Calculated properties

When the (001) surface of BaCa in P4/nmm (9.0 Å film) is calculated with GGA-PBEsol, the N(E) within ~0.2 eV of EF is 1.746 states/eV per atom. We ran r²SCAN on the (11-20) rhombohedral V₂O₃ surface in R-3, No. 148 (9.5 Å film) and found that its N(E) within ~0.2 eV of EF is 0.259 states/eV per atom, its near-EF spin polarization is 100 % and its largest single-site spin moment (m_max) is 1.824 μB. We ran HSE on the (001) tetragonal ZrFe₄Si₂ surface in P4₂/mnm, No. 136 (9.2 Å film) and found that its N(E) within ~0.2 eV of EF is 0.351 states/eV per atom, its near-EF spin polarization is -31.65 % and its largest single-site spin moment (m_max) is 3.116 μB. When a (10-10) film of Ca3RhIn3Ge2 (about 13 Å thick (on the ordered crystal's own axes), with Ba for the outermost Ca) is calculated with LDA, the N(E) within ~0.2 eV of EF is 0.641 states/eV per atom. When the (010) orthorhombic HfZr₂Rh₂NiAl₃ surface in Amm2, No. 38 (6.1 Å film) is calculated with vdW-DF3-opt1 (remark: doubtful), the N(E) within ~0.2 eV of EF is 1.009 states/eV per atom. We ran rev-vdW-DF2 on the (010) orthorhombic ZrTiPt₂Si₂ surface in Pmc2₁, No. 26 (7.4 Å film) and found that its N(E) within ~0.2 eV of EF is 0.847 states/eV per atom. We ran HSEsol on tetragonal Ir₅Rh₄ in I4/mmm, No. 139 and found that its N(E) within ~0.2 eV of EF is 0.765 states/eV per atom. We ran GGA-PBEsol on the (100) tetragonal Cs₂IrCl₄Br₂ surface in I4/mmm, No. 139 (11.1 Å film) and found that its N(E) within ~0.2 eV of EF is 0.833 states/eV per atom, its near-EF spin polarization is -75.43 % and its largest single-site spin moment (m_max) is 0.568 μB. We ran r²SCAN on the (001) orthorhombic HfTa₅Mo₆ surface in Immm, No. 71 (13.6 Å film) and found that its N(E) within ~0.2 eV of EF is 0.869 states/eV per atom. We ran optPBE-vdW on tetragonal Fe₄Co₃ in I4/mmm, No. 139 and found that its N(E) within ~0.2 eV of EF is 0.780 states/eV per atom, its near-EF spin polarization is -64.48 % and its largest single-site spin moment (m_max) is 2.710 μB. We ran GGA-PBEsol on hexagonal BaSr₂Ag₆ in P6/mmm, No. 191 and found that its N(E) within ~0.2 eV of EF is 0.351 states/eV per atom, its shear modulus (VRH average) is 18.01 GPa, its polycrystalline Young's modulus (Hill) is 47.28 GPa, its single-crystal elastic constant C11 is 85.33 GPa, its single-crystal elastic constant C12 is 52.34 GPa and its single-crystal elastic constant C13 is 26.71 GPa. We ran HSEsol on the (100) orthorhombic NbCoP surface in Pnma, No. 62 (9.1 Å film) and found that its N(E) within ~0.2 eV of EF is 0.381 states/eV per atom.